{"compound": "SnSi5Ge6", "space_group": "C2", "system": "under biaxial strain of +2% in the (010) plane, other dimensions fixed", "method": "DFT (PBEsol)", "remark": "doubtful: the gap is so narrow that the bands may be inverted", "conduction-band effective mass [mₑ]": 0.27}
{"compound": "AlBN2", "space_group": "P-4m2", "system": "-1% biaxial strain in the (110) plane", "method": "DFT (PBE)", "conduction-band effective mass [mₑ]": 0.43}
{"compound": "WMoO4", "space_group": "P-6m2", "system": "-3% biaxial strain in the (0001) plane, other dimensions held", "method": "MS2", "conduction-band effective mass [mₑ]": 0.65}
{"compound": "WMoS3Se", "system": "2D sheet", "method": "r2SCAN meta-GGA", "conduction-band effective mass [mₑ]": 0.39}
{"compound": "matlockite (PbFCl)", "system": "at a pressure of 1 GPa", "method": "DFT (PBE)", "conduction-band effective mass [mₑ]": 0.43}
{"compound": "Mg3Zn3SSe5", "space_group": "Cm", "system": "+1.5% isotropic strain within the (001) plane", "method": "DFT (PBE)", "conduction-band effective mass [mₑ]": 0.14}
{"compound": "SiO2", "space_group": "C2/c", "system": "uniaxially strained by -4.5% along [010], zero transverse strain", "method": "DFT (PBEsol)", "conduction-band effective mass [mₑ]": 0.54, "observed": "SiO2 (amorphous): electron mass = 0.5 m_e (film, tunnelling effective mass, thermally grown thin oxide, Fowler-Nordheim tunnelling)"}
{"compound": "gamma-GaSe", "method": "optB88-vdW", "conduction-band effective mass [mₑ]": 0.09, "observed": "GaSe (phase not stated): electron mass = 0.5 m_e (in the basal plane)"}
{"compound": "In3GaSe3S", "system": "sheet, +0.75% biaxial strain in its plane", "method": "MS2", "conduction-band effective mass [mₑ]": 0.22}
{"compound": "Cd2HfGeO6", "space_group": "R3", "method": "DFT-LDA", "conduction-band effective mass [mₑ]": 0.29}
{"compound": "Hf2ZrTiO8", "space_group": "Cm", "system": "uniaxially strained by +3% along [001], zero transverse strain", "method": "DFT (PBEsol)", "conduction-band effective mass [mₑ]": 1.07}
{"compound": "CdZnSSe", "space_group": "P3m1", "system": "-3% isotropic strain within the (0001) plane", "method": "DFT (PBEsol)", "remark": "doubtful: the gap is so narrow that the bands may be inverted", "conduction-band effective mass [mₑ]": 0.07}
{"compound": "Mg2SSe", "space_group": "P4/mmm", "system": "+1.5% uniaxial strain along [110], other dimensions held", "method": "WC", "conduction-band effective mass [mₑ]": 0.31}
{"compound": "marcasite RuP2", "system": "+1% uniaxial deformation along [100]", "method": "r2SCAN meta-GGA", "conduction-band effective mass [mₑ]": 0.65}
{"compound": "BaSrF4", "space_group": "P4/mmm", "method": "DFT-LDA", "conduction-band effective mass [mₑ]": 0.53}
{"compound": "Sn3HfF10", "space_group": "Pmmm", "system": "at a pressure of 3 GPa", "method": "DFT (PBE)", "conduction-band effective mass [mₑ]": 0.43}
{"compound": "Ga2SeS", "space_group": "P-6m2", "system": "-3.6% isotropic strain within the (0001) plane", "method": "GLLB-SC", "remark": "doubtful", "conduction-band effective mass [mₑ]": 0.48}
{"compound": "Ge4S2SeTe", "system": "sheet", "method": "DFT (PBEsol)", "conduction-band effective mass [mₑ]": 0.18}
{"compound": "Ga2Al2SnO8", "space_group": "C2/m", "system": "-1% isotropic strain within the (100) plane", "method": "r2SCAN meta-GGA", "conduction-band effective mass [mₑ]": 0.34}
{"compound": "Pb2ZrHfO6", "space_group": "P4mm", "system": "-0.5% biaxial strain in the (001) plane", "method": "DFT (PBE)", "conduction-band effective mass [mₑ]": 0.33}
{"compound": "InScO3", "space_group": "C2/m", "method": "DFT (PBEsol)", "conduction-band effective mass [mₑ]": 0.40}
{"compound": "MoW3S6Se2", "space_group": "Cm", "system": "-1.6% uniaxial deformation along [001]", "method": "PBE+D3(BJ)", "remark": "doubtful", "conduction-band effective mass [mₑ]": 0.51}
{"compound": "antifluorite Na2O", "system": "+1.5% shear, axes [001] and [110]", "method": "DFT (PBEsol)", "conduction-band effective mass [mₑ]": 0.32}
{"compound": "ZrSi3O8", "space_group": "P3m1", "method": "DFT (PBEsol)", "conduction-band effective mass [mₑ]": 0.70}
{"compound": "MgTeO", "space_group": "R3", "method": "RPBE", "conduction-band effective mass [mₑ]": 0.51}
{"compound": "BaSrTi2O6", "space_group": "P4/mmm", "method": "PBEsol+U", "conduction-band effective mass [mₑ]": 0.64}
{"compound": "RbScSiO4", "space_group": "P6_3", "method": "DFT-LDA", "conduction-band effective mass [mₑ]": 0.52}
{"compound": "Mg2HfZrO6", "space_group": "P4/mmm", "method": "r2SCAN meta-GGA", "conduction-band effective mass [mₑ]": 0.30}
{"compound": "Al2PAs", "space_group": "R3m", "method": "PBE+D3(BJ)", "conduction-band effective mass [mₑ]": 0.32}
{"compound": "Sr3AlAs3", "space_group": "Cmce", "system": "-4.5% uniaxial strain along [100]", "method": "r2SCAN meta-GGA", "conduction-band effective mass [mₑ]": 0.48}
{"compound": "Ge4SSeTe2", "space_group": "Pm", "method": "SCAN", "remark": "doubtful: the gap is so narrow that the bands may be inverted", "conduction-band effective mass [mₑ]": 0.31}
{"compound": "Zn4Si3GeN8", "space_group": "P1", "method": "DFT (PBEsol)", "conduction-band effective mass [mₑ]": 0.30}